DFT results

According to PBEsol, Ba₂AgAuO₄ (C2/m, No. 12) (remark: doubtful: the cell and its end members may not have kept one structure) has an excess enthalpy over a mechanical mixture of C2/m BaAuO₂ and C2/m BaAgO₂ of 46.80 meV per atom.